PBEsol predicts that tetragonal Au2Mg4Ca (space group #136) has a formation energy of -0.49 eV per atom.